Computed values

Ba2CrNbO6 (space group Fm-3m) by LDA+U (remark: not the ground state) => net magnetic moment 0.30 μB/atom
Sc2Sb, (101) film, about 7 Å thick by PBEsol => work function 2.62 eV
Pb2SeSn2Te3(100) (space group C2/m), 21.8 Å film by HSE06 => ionization energy 4.87 eV
CeKSe4(100) (space group P4/nbm), 9.4 Å film by PET-OMat-S (machine-learned potential) => surface energy 0.42 J/m2
Ni2InGa2 (space group P-3m1), (10-10) surface, 11.0 Å film by mBEEF => work function 4.80 eV
Hf3Se (space group I-4), (110) surface, 15.3 Å film by PBEsol => surface energy 1.68 J/m2
delafossite CuGaO2 (space group R-3m), Zr substituting for Cu, 25% Zr by SCAN+rVV10 (remark: doubtful: the moment doesn't fit the electron count, so bands are partly filled on this k-mesh) => net spin moment of the cell 1.139 μB, largest spin moment on one atom 0.526 μB
B2LaRu2(010) (space group Fddd), 9.1 Å film by vdW-DF2 (remark: doubtful: it includes the strain energy of another functional's geometry) => surface energy 1.48 J/m2
MgZnGaAl2 (space group I4mm), In substituting for Mg, 1 in 5 by PBEsol => substitution energy 0.49 eV
Al2GaIn2P3S3 (space group Pmm2) by PBEsol => volume 22.8 Å³/atom
Ti3In2 (space group R-3m) by PBEsol => volume 18.3 Å³/atom
AlLa2OSr (space group P2/m), N_O, 1 in 6 by HSE06 => density of states within about 0.4 eV of the Fermi level 0.349 states/eV per atom
Fe5NiPd3Pt(110) (space group P4mm), 7.5 Å film by r2SCAN => density of states within about 0.2 eV of the Fermi level 0.689 states/eV per atom, spin polarisation near the Fermi level -66.00 %, largest spin moment on one atom 3.416 μB
fct CoPt by PBEsol+DMFT => largest lasting moment of a d shell in the paramagnet 1.417 μB, largest instantaneous moment of a d shell 1.852 μB
WIrRh (space group P21/m) by HSE06 (remark: doubtful: it includes the strain energy of another functional's geometry) => formation energy -0.32 eV/atom
CsRbH2Br2Cl2 (space group C2) by vdW-DF-cx => transverse speed of sound in a polycrystal 1.319 km/s, elastic Debye temperature 141.7 K
Mg4RhNi (space group P4/mmm), (110) surface, 4.4 Å film by HSE06 => calculated band gap 0.00 eV
IrRu9 (space group P-6m2), Au_Ru (site 3 of 5), 11.1% Au by HSE06 (remark: doubtful: the average over energy may be far from the value at the Fermi level itself, and can even change the other way) => density of states within about 0.4 eV of the Fermi level 0.636 states/eV per atom
squaric acid (C2HO2), Br_O (site 4 of 4), 1 in 16 by LDA => net spin moment of the cell 1 μB, largest spin moment on one atom 0.166 μB
Hf3Zn2 (space group P4/mmm), (110) surface, 4.6 Å film by PBEsol => density of states within about 0.2 eV of the Fermi level 1.219 states/eV per atom
Hf3IrMn3Ti (space group Pmmm) by r2SCAN (remark: doubtful) => volume 15.6 Å³/atom
N3Sr3V (space group Cmcm), N_i^0, 28-atom cell by HISS => calculated widest gap near the Fermi level 1.761 eV, calculated gap between filled and empty levels 1.761 eV, net spin moment of the cell 1 μB
CoCu4Ni(010) (space group Cm), 6.1 Å film by LDA (remark: doubtful: it includes the strain energy of another functional's geometry) => surface energy 2.77 J/m2
GaMg3Sn4Sr2 (space group P-4m2), Sr_Mg^0 (5-fold site), 30-atom cell, from the pure elements by HSE06 (remark: doubtful: it includes the strain energy of another functional's geometry) => formation energy 0.66 eV
MnMoO6Te, atomically thin sheet by HISS => electron affinity 4.38 eV
Ga2NbV2 (space group P4/mbm), neutral vanadium-on-Nb antisite, 30-atom cell by PBEsol => density of states within about 0.4 eV of the Fermi level 0.626 states/eV per atom
Ga2In2Mg (space group P4/mbm) by PET-MAD-S 1.6 (machine-learned potential) => lowest optical phonon at the zone centre (negative if imaginary) 33.75 cm⁻¹
AgCaGa4 (space group C2/m) by PET-OMAD-S (machine-learned potential) (remark: without LO-TO splitting) => highest zone-center phonon frequency 225 cm-1
SrMg2Sn2 (space group P4/nmm) by PBEsol => bulk modulus 42 GPa
AlHfNTi2 (space group Cmcm), V_Ti^0, 30-atom cell, from the pure elements by PBEsol => formation energy 3.64 eV
Se4Ta2Te2W (space group P3m1), V_Te^0 (site 2 of 2), 36-atom cell by r2SCAN (remark: doubtful: the cells may differ in a second way, such as a distortion that only some of them made, so their differences needn't come from the stated change) => density of states within about 0.4 eV of the Fermi level 0.471 states/eV per atom
InNi4Sn6(001) (space group I-42m), 14.1 Å film by r2SCAN => work function 4.57 eV